At the r2SCAN+rVV10 level, the reaction O-H* + AlH3(NMe3) → O-AlH2(NMe3)* + H2 (AlH3(NMe3) = trihydrido(trimethylamine)aluminium) on amorphous SiO₂ surface with an OH density of 4.1 nm⁻² (1.45 nm² cell) (remark: one patch of a glass that a learned potential made; the slab has a lower form) shows a H-H separation at the saddle point (bond formed in the reaction) of 1.06 Å, an Al–O separation at the saddle point for the bond that forms of 2.05 Å, an O–H separation at the saddle point for the bond that breaks of 1.19 Å, an Al–H separation at the saddle point for the bond that breaks of 1.77 Å, a lower bound on the saddle-point imaginary frequency of 896 cm-1 and a ΔZPE‡ relative to the separated reactants of -0.01 eV.
According to rev-vdW-DF2//r2SCAN+rVV10, HfCl4 adsorbed on a full inhibitor layer of butanethiol (bound by BuSH → C4H9S* + ½ H2; 5.7 per nm²), less one molecule per cell, on Ru(0001) with a (2×2) overlayer of 0.25 ML O in hcp hollow sites (1.76 nm² cell) (remark: not checked against measurements; the reference layer relaxed to a lower form) has a non-dissociative adsorption energy (negative if bound) of -0.34 eV.
According to transition-state theory on optB88-vdW//r2SCAN+rVV10, Mo(CO)6 adsorbed on a full inhibitor layer of aniline (bound by aniline → C6H6N* + ½ H2; 4.5 per nm²), less one molecule per cell, on bare TiN(100) (1.78 nm² cell, gas at 10 Pa) (remark: not checked against measurements; its electronic state is in doubt; with estimated vibrations) has a log₁₀ of the equilibrium fractional surface coverage of the undissociated molecule at 250 °C, reactions excluded of -6.2.
At the r2SCAN+rVV10 level, the reaction [C6H6N]* + InMe3 → Me* + [C6H6N]InMe2 (InMe3 = trimethylindium) at a full inhibitor layer of aniline (bound by aniline + OH* → C6H6N* + H2O; 4.2 per nm²), less one molecule per cell, on amorphous HfO₂ surface with an OH density of 6.7 nm⁻² (1.19 nm² cell) (remark: not checked against measurements; from a constrained structure, not a true saddle; one patch of a glass that a learned potential made; the products lie above the transition state) shows a saddle-point energy relative to the isolated reactants of 0.22 eV.